OH-terminated α-cristobalite SiO2(101), 4.9 single SiOH/nm², reaction O-H* + HfI4 → O-HfI3* + HI (first ligand exchange), surface cell area 1.63 nm²; transition-state theory on rev-vdW-DF2//r2SCAN+rVV10 (remark: r2SCAN+rVV10 missed its lab check on barriers; a lower path may exist; the products lie above the transition state); log10 of the rate constant of crossing the barrier in s⁻¹ (from the adsorbed state, 400 °C): 9.5
otherwise Cl-terminated Si(001)-(2×1), reaction PH2C(CH3)3(g) → PHC(CH3)3* + H* (dissociative adsorption) at the two atoms of one dimer (bare Si and bare Si), surface cell area 2.36 nm²; transition-state theory on RPBE//r2SCAN+rVV10 (remark: r2SCAN+rVV10 missed its lab check on barriers); log10 of the rate constant of crossing the barrier in s⁻¹ (from the adsorbed state, 400 °C): 7.5; log10 of the rate constant of crossing the barrier in s⁻¹ (from the adsorbed state, 600 °C): 8.7; log10 of the rate constant of crossing the barrier in s⁻¹ (from the adsorbed state, 800 °C): 9.6; log10 of the rate constant of crossing the barrier in s⁻¹ (from the adsorbed state, 1000 °C): 10.1